{"compound": "hexagonal La5Si3O13", "space_group": "P63/m", "method": "r²SCAN", "D_calc [g cm⁻³]": 5.47, "E_compound − E_competing phases [meV/atom]": 49, "atomisation energy per atom [eV/atom]": 6.86}
{"compound": "monoclinic MgScAlO4", "space_group": "P2/m", "method": "r²SCAN", "D_calc [g cm⁻³]": 3.54, "E_compound − E_competing phases [meV/atom]": 36, "atomisation energy per atom [eV/atom]": 6.35}
{"compound": "rhombohedral Mg4VO5", "space_group": "R-3m", "method": "r2SCAN+U", "D_calc [g cm⁻³]": 4.01, "E_compound − E_competing phases [meV/atom]": 0}
{"compound": "tetragonal Na2SrGeSe4", "space_group": "I-42m", "method": "r2SCAN+rVV10", "D_calc [g cm⁻³]": 4.02, "E_compound − E_competing phases [meV/atom]": 42, "atomisation energy per atom [eV/atom]": 3.62}
{"compound": "monoclinic KTa2Te4", "space_group": "C2/m", "method": "r2SCAN+rVV10", "D_calc [g cm⁻³]": 7.33, "E_compound − E_competing phases [meV/atom]": 5, "atomisation energy per atom [eV/atom]": 4.56, "Fermi-level density of states [per eV per atom]": 0.48}
{"compound": "βII-trilithium vanadate", "method": "r²SCAN", "D_calc [g cm⁻³]": 2.69, "E_compound − E_competing phases [meV/atom]": -154, "atomisation energy per atom [eV/atom]": 5.15}
{"compound": "hexagonal SrAl3", "space_group": "P63/mmc", "method": "r²SCAN", "D_calc [g cm⁻³]": 3.19, "E_compound − E_competing phases [meV/atom]": 43, "atomisation energy per atom [eV/atom]": 3.37, "Fermi-level density of states [per eV per atom]": 0.42}
{"compound": "cubic ScIrSb", "space_group": "F-43m", "method": "r²SCAN", "D_calc [g cm⁻³]": 9.49, "E_compound − E_competing phases [meV/atom]": -81, "atomisation energy per atom [eV/atom]": 5.54, "Fermi-level density of states [per eV per atom]": 0.82}
{"compound": "tetragonal BaPd2InSn", "space_group": "P4/nmm", "method": "r²SCAN", "D_calc [g cm⁻³]": 7.87, "E_compound − E_competing phases [meV/atom]": 5, "atomisation energy per atom [eV/atom]": 3.89, "Fermi-level density of states [per eV per atom]": 0.64}
{"compound": "orthorhombic RbHgCl3", "space_group": "Pnma", "method": "r2SCAN+rVV10", "D_calc [g cm⁻³]": 4.08, "E_compound − E_competing phases [meV/atom]": 65, "atomisation energy per atom [eV/atom]": 2.51}
{"compound": "orthorhombic MgAlSi", "space_group": "Pnma", "method": "r²SCAN", "D_calc [g cm⁻³]": 2.51, "E_compound − E_competing phases [meV/atom]": 77, "atomisation energy per atom [eV/atom]": 3.35, "Fermi-level density of states [per eV per atom]": 0.24}
{"compound": "MnTi2O6", "space_group": "C2/m", "method": "r2SCAN+U", "D_calc [g cm⁻³]": 4.87, "E_compound − E_competing phases [meV/atom]": 116}
{"compound": "ScNiGe", "space_group": "Pnma", "method": "r2SCAN+rVV10", "D_calc [g cm⁻³]": 6.40, "E_compound − E_competing phases [meV/atom]": -59, "atomisation energy per atom [eV/atom]": 5.26, "Fermi-level density of states [per eV per atom]": 0.43}
{"compound": "hexagonal ScAlCO", "space_group": "P63mc", "method": "optB86b-vdW", "D_calc [g cm⁻³]": 3.57, "E_compound − E_competing phases [meV/atom]": -32}
{"compound": "spinel magnesium ferrite", "method": "r²SCAN", "D_calc [g cm⁻³]": 4.41, "E_compound − E_competing phases [meV/atom]": 77, "atomisation energy per atom [eV/atom]": 5.20, "experiment": "density = 4.51 g/cm³ (spinel, calculated from cell)"}
{"compound": "Mg2Ir6B", "space_group": "Fm-3m", "method": "GGA-PBEsol", "D_calc [g cm⁻³]": 16.19, "E_compound − E_competing phases [meV/atom]": 59, "Fermi-level density of states [per eV per atom]": 0.77}
{"compound": "rhombohedral Mg4Ag3Sn", "space_group": "R-3m", "method": "r²SCAN", "D_calc [g cm⁻³]": 5.83, "E_compound − E_competing phases [meV/atom]": 44, "atomisation energy per atom [eV/atom]": 2.50, "Fermi-level density of states [per eV per atom]": 0.29}
{"compound": "triclinic AgCrF6", "space_group": "P-1", "method": "r2SCAN+U", "D_calc [g cm⁻³]": 4.41, "E_compound − E_competing phases [meV/atom]": -27}
{"compound": "orthorhombic perovskite ScVO3", "method": "r2SCAN+U", "D_calc [g cm⁻³]": 4.62, "E_compound − E_competing phases [meV/atom]": 35}
{"compound": "monoclinic ordered GeTe0.5S0.5", "space_group": "P21/m", "method": "r²SCAN", "D_calc [g cm⁻³]": 5.01, "E_compound − E_competing phases [meV/atom]": 106, "atomisation energy per atom [eV/atom]": 3.32}
{"compound": "rhombohedral ordered Sb2Te1.5S1.5", "space_group": "R3m", "method": "r2SCAN+D4", "D_calc [g cm⁻³]": 5.60, "E_compound − E_competing phases [meV/atom]": 30}
{"compound": "monoclinic LuTiTaO6", "space_group": "P21/c", "method": "r²SCAN", "D_calc [g cm⁻³]": 8.03, "E_compound − E_competing phases [meV/atom]": -3, "atomisation energy per atom [eV/atom]": 7.24}
{"compound": "orthorhombic silver(I) selenate", "space_group": "Fddd", "method": "r2SCAN+rVV10", "D_calc [g cm⁻³]": 6.12, "E_compound − E_competing phases [meV/atom]": -51, "atomisation energy per atom [eV/atom]": 3.49}
{"compound": "Rb2CuBr5", "space_group": "I4mm", "method": "r2SCAN+rVV10", "D_calc [g cm⁻³]": 4.04, "E_compound − E_competing phases [meV/atom]": 33, "atomisation energy per atom [eV/atom]": 2.80}
{"compound": "monoclinic potassium dititanate", "space_group": "C2/m", "method": "r²SCAN", "D_calc [g cm⁻³]": 3.01, "E_compound − E_competing phases [meV/atom]": 0, "atomisation energy per atom [eV/atom]": 5.72}
{"compound": "Sc2HfO5", "space_group": "Cmc21", "method": "r²SCAN", "D_calc [g cm⁻³]": 5.41, "E_compound − E_competing phases [meV/atom]": 18, "atomisation energy per atom [eV/atom]": 7.40}
{"compound": "monoclinic K2CaP2O6", "space_group": "C2/m", "method": "r²SCAN", "D_calc [g cm⁻³]": 2.83, "E_compound − E_competing phases [meV/atom]": -7, "atomisation energy per atom [eV/atom]": 5.16}
{"compound": "Hf2ZrAlN", "space_group": "Cmcm", "method": "r²SCAN", "D_calc [g cm⁻³]": 9.62, "E_compound − E_competing phases [meV/atom]": 1, "atomisation energy per atom [eV/atom]": 6.42, "Fermi-level density of states [per eV per atom]": 0.47}
{"compound": "shandite Rh3Sn2S2", "space_group": "R-3m", "method": "r2SCAN+rVV10", "D_calc [g cm⁻³]": 8.25, "E_compound − E_competing phases [meV/atom]": 13, "atomisation energy per atom [eV/atom]": 4.94, "Fermi-level density of states [per eV per atom]": 0.54, "experiment": "density = 8.243 g/cm³ (trigonal, X-ray density)"}
{"compound": "trigonal ScNb2C3", "space_group": "P-3m1", "method": "r²SCAN", "D_calc [g cm⁻³]": 6.37, "E_compound − E_competing phases [meV/atom]": 7, "atomisation energy per atom [eV/atom]": 7.35, "Fermi-level density of states [per eV per atom]": 0.28}
{"compound": "AgAl8", "space_group": "P-3m1", "method": "r²SCAN", "D_calc [g cm⁻³]": 3.72, "E_compound − E_competing phases [meV/atom]": 5, "atomisation energy per atom [eV/atom]": 3.52, "Fermi-level density of states [per eV per atom]": 0.31}
{"compound": "Ba2S", "space_group": "P4/nmm", "method": "r²SCAN", "D_calc [g cm⁻³]": 3.84, "atomisation energy per atom [eV/atom]": 3.90, "Fermi-level density of states [per eV per atom]": 0.81}